First-principles data

PBEsol on HSE06 geometries gives the complex formed by lanthanum substituting for hafnium and zirconium substituting for hafnium (La_Hf–Zr_Hf) in m-hafnium oxide (charge +1, spin 1, about C1 symmetry, nucleus: O with 2 Hf at 2.05 to 2.11 Å, 1 O at 2.10 Å and 1 La at 2.34 Å, 3.36 Å from the atom with the most spin) an isotropic part of the ¹⁷O hyperfine tensor of -17.6 MHz, an electron–nuclear dipolar coupling constant T for ¹⁷O (A∥ = A_iso + 2T) of -33.6 MHz, a ¹⁷O CQ of -6.30 MHz and a spin-up minus spin-down electron count in the atom's Voronoi cell of 0.418 electrons.

hybrid DFT (HSE06) gives manganese substituting for hafnium (Mn_Hf) in ordered Hf0.5Zr0.5O2 in Pc (polar orthorhombic phase, Hf and Zr in alternate (001) planes, charge 0, spin 3/2, about C1 symmetry, nucleus: O with 1 Mn at 1.90 Å, 1 Hf at 2.07 Å and 1 Zr at 2.21 Å, 1.9 Å from the atom with the most spin) an isotropic part of the ¹⁷O hyperfine tensor of 1.56 MHz, an electron–nuclear dipolar coupling constant T for ¹⁷O (A∥ = A_iso + 2T) of 4.65 MHz, a ¹⁷O CQ of -5.13 MHz, an EFG asymmetry parameter η of 0.57, a spin-up minus spin-down electron count in the atom's Voronoi cell of -0.030 electrons and a s-projected spin magnetization within the atom's PAW sphere of -0.001 electrons.

r2SCAN on HSE06 geometries gives the complex formed by germanium substituting for gallium and nitrogen substituting for oxygen (Ge_Ga–N_O) in beta-gallium oxide (charge +1, spin 1/2, on the Ga site with 4 O at a mean 1.84 Å and the O site with 3 Ga at a mean 1.87 Å, about C1 symmetry, nucleus: O with 3 Ga at 1.85 to 1.95 Å, 2.66 Å from the atom with the most spin) (remark: in a test radical the isotropic part was over 25% off the all-electron value) an isotropic part of the ¹⁷O hyperfine tensor of -25.4 MHz and an electron–nuclear dipolar coupling constant T for ¹⁷O (A∥ = A_iso + 2T) of -13.1 MHz.

DD-PBE0 on HSE06 geometries predicts that ruthenium substituting for aluminum (Ru_Al) in corundum (alumina) (charge -2, spin 1/2, about C1 symmetry, nucleus: O with 4 Al at 1.84 to 2.02 Å, 4.77 Å from the atom with the most spin) (remark: this charge is never the stable one) has an isotropic part of the ¹⁷O hyperfine tensor of -5.12 MHz, an electron–nuclear dipolar coupling constant T for ¹⁷O (A∥ = A_iso + 2T) of -0.67 MHz, a ¹⁷O CQ of 3.49 MHz and a spin-up minus spin-down electron count in the atom's Voronoi cell of 0.004 electrons.

PBEsol on HSE06 geometries gives the complex formed by nitrogen substituting for oxygen and a hydrogen interstitial (N_O–H_i) in cubic yttrium oxide (charge +1, spin 1/2, about C1 symmetry, nucleus: O with 4 Y at 2.30 to 2.34 Å, 2.72 Å from the atom with the most spin) (remark: this charge is never the stable one) an isotropic part of the ¹⁷O hyperfine tensor of -13.8 MHz, an electron–nuclear dipolar coupling constant T for ¹⁷O (A∥ = A_iso + 2T) of -24.2 MHz, a ¹⁷O CQ of -2.63 MHz and a spin-up minus spin-down electron count in the atom's Voronoi cell of 0.160 electrons.

hybrid DFT (HSE06) gives Cu on Zn's site next to S on O's site in wurtzite ZnO in P63mc (charge 0, spin 1/2, about Cs symmetry, nucleus: O with 3 Zn at 1.94 Å and 1 Cu at 2.12 Å, 2.12 Å from the atom with the most spin) (remark: rough, as it's sensitive to the k-mesh) an isotropic part of the ¹⁷O hyperfine tensor of 2.03 MHz and an electron–nuclear dipolar coupling constant T for ¹⁷O (A∥ = A_iso + 2T) of -1.27 MHz.

hybrid DFT (HSE06) predicts that the complex formed by phosphorus substituting for silicon and yttrium substituting for zirconium (P_Si–Y_Zr) in zircon-type ZrSiO4 (charge +1, spin 1/2, about Cs symmetry, nucleus: O with 1 Si at 1.60 Å and 2 Zr at 2.15 to 2.30 Å, 2.67 Å from the atom with the most spin, mean of 2 alike) has an isotropic part of the ¹⁷O hyperfine tensor of -3.06 MHz, an electron–nuclear dipolar coupling constant T for ¹⁷O (A∥ = A_iso + 2T) of -9.77 MHz, a spin-up minus spin-down electron count in the atom's Voronoi cell of 0.054 electrons, a s-projected spin magnetization within the atom's PAW sphere of 0.001 electrons and a l = 1 component of the spin population in the atom's PAW sphere of 0.049 electrons.

DD-PBE0 on HSE06 geometries predicts that cadmium substituting for tin (Cd_Sn) in rutile tin dioxide in P42/mnm (charge -1, spin 1/2, about C2h symmetry, nucleus: O with 2 Sn at 2.04 Å and 1 Cd at 2.15 Å, with the most spin, mean of 2 alike) has an isotropic part of the ¹⁷O hyperfine tensor of -45.1 MHz, an electron–nuclear dipolar coupling constant T for ¹⁷O (A∥ = A_iso + 2T) of -42.6 MHz, a ¹⁷O CQ of 8.42 MHz and a spin-up minus spin-down electron count in the atom's Voronoi cell of 0.263 electrons.

r2SCAN on HSE06 geometries predicts that niobium substituting for zirconium (Nb_Zr) in monoclinic zirconia (charge -1, spin 1, about C1 symmetry, nucleus: O with 3 Zr at 2.15 to 2.22 Å and 1 Nb at 2.28 Å, 2.28 Å from the atom with the most spin) (remark: in a test radical the isotropic part was over 25% off the all-electron value) has an isotropic part of the ¹⁷O hyperfine tensor of -1.64 MHz and an electron–nuclear dipolar coupling constant T for ¹⁷O (A∥ = A_iso + 2T) of 1.37 MHz.

DD-PBE0 on HSE06 geometries predicts that the complex formed by magnesium substituting for titanium and the oxygen vacancy (Mg_Ti–V_O) in tetragonal strontium titanate (charge +1, spin 1/2, on the O site with 4 Sr and 2 Ti at a mean 2.49 Å, about C1 symmetry, nucleus: O with 2 Ti at 1.93 to 2.02 Å and 3 Sr at 2.65 to 2.85 Å, 2.85 Å from the atom with the most spin) (remark: this charge is never the stable one; some of the distortion may be the host's own) has an isotropic part of the ¹⁷O hyperfine tensor of -4.99 MHz, an electron–nuclear dipolar coupling constant T for ¹⁷O (A∥ = A_iso + 2T) of -6.20 MHz, a ¹⁷O CQ of -1.36 MHz and a spin-up minus spin-down electron count in the atom's Voronoi cell of 0.036 electrons.

hybrid DFT (HSE06) predicts that the complex formed by zirconium substituting for silicon and a sodium interstitial (Zr_Si–Na_i) in quartz (silica) in P3221 (charge 0, spin 1/2, about C1 symmetry, nucleus: O with 1 Si at 1.58 Å and 1 Zr at 1.98 Å, 1.98 Å from the atom with the most spin) (remark: this charge is never the stable one) has an isotropic part of the ¹⁷O hyperfine tensor of 4.08 MHz, an electron–nuclear dipolar coupling constant T for ¹⁷O (A∥ = A_iso + 2T) of -2.82 MHz, a ¹⁷O CQ of -2.70 MHz, an EFG asymmetry parameter η of 0.02, a spin-up minus spin-down electron count in the atom's Voronoi cell of 0.037 electrons and a l = 1 component of the spin population in the atom's PAW sphere of 0.006 electrons.

r2SCAN on HSE06 geometries gives the complex formed by arsenic substituting for germanium and fluorine substituting for oxygen (As_Ge–F_O) in argutite (germanium dioxide) (charge +1, spin 1/2, about Cs symmetry, nucleus: O with 2 Ge at 1.88 to 1.89 Å and 1 As at 1.93 Å, 1.93 Å from the atom with the most spin, mean of 2 alike) (remark: this charge is never the stable one; in a test radical the isotropic part was over 25% off the all-electron value) an isotropic part of the ¹⁷O hyperfine tensor of -117 MHz and an electron–nuclear dipolar coupling constant T for ¹⁷O (A∥ = A_iso + 2T) of -15.4 MHz.

hybrid DFT (HSE06) predicts that copper substituting for magnesium (Cu_Mg) in rock salt magnesium oxide (charge +1, spin 1, about Oh symmetry, nucleus: O with 1 Cu at 2.03 Å and 5 Mg at 2.11 to 2.21 Å, 2.03 Å from the atom with the most spin, mean of 6 alike) has an isotropic part of the ¹⁷O hyperfine tensor of -21.2 MHz, an electron–nuclear dipolar coupling constant T for ¹⁷O (A∥ = A_iso + 2T) of -13.6 MHz, a ¹⁷O CQ of -4.38 MHz, an EFG asymmetry parameter η of 0.00, a spin-up minus spin-down electron count in the atom's Voronoi cell of 0.151 electrons and a s-projected spin magnetization within the atom's PAW sphere of 0.006 electrons.

PBEsol on HSE06 geometries predicts that rhodium substituting for titanium (Rh_Ti) in rutile titanium dioxide in P42/mnm (charge 0, spin 1/2, about C2h symmetry, nucleus: O with 2 Ti at 1.93 to 1.98 Å and 1 Rh at 1.98 Å, 1.98 Å from the atom with the most spin, mean of 2 alike) has an isotropic part of the ¹⁷O hyperfine tensor of -2.12 MHz, an electron–nuclear dipolar coupling constant T for ¹⁷O (A∥ = A_iso + 2T) of -9.42 MHz, a ¹⁷O CQ of -4.52 MHz and a spin-up minus spin-down electron count in the atom's Voronoi cell of 0.057 electrons.

hybrid DFT (HSE06) predicts that the complex formed by fluorine substituting for oxygen and zirconium substituting for lanthanum (F_O–Zr_La) in hexagonal lanthanum oxide in P-3m1 (charge +1, spin 1/2, on the O site with 6 La at a mean 2.73 Å, about C1 symmetry, nucleus: O with 1 Zr at 2.14 Å and 3 La at 2.31 to 2.37 Å, 2.14 Å from the atom with the most spin) has an isotropic part of the ¹⁷O hyperfine tensor of -6.70 MHz, an electron–nuclear dipolar coupling constant T for ¹⁷O (A∥ = A_iso + 2T) of -6.21 MHz, a spin-up minus spin-down electron count in the atom's Voronoi cell of 0.074 electrons, a s-projected spin magnetization within the atom's PAW sphere of 0.001 electrons and a l = 1 component of the spin population in the atom's PAW sphere of 0.026 electrons.

PBEsol on HSE06 geometries predicts that the complex formed by fluorine substituting for oxygen and the oxygen vacancy (F_O–V_O) in hafnium silicate in I41/amd (charge 0, spin 1/2, about Cs symmetry, nucleus: O with 1 Si at 1.63 Å and 2 Hf at 2.12 to 2.25 Å, 3.03 Å from the atom with the most spin, mean of 2 alike) (remark: this charge is never the stable one) has an isotropic part of the ¹⁷O hyperfine tensor of -26.8 MHz, an electron–nuclear dipolar coupling constant T for ¹⁷O (A∥ = A_iso + 2T) of -5.88 MHz and a spin-up minus spin-down electron count in the atom's Voronoi cell of 0.053 electrons.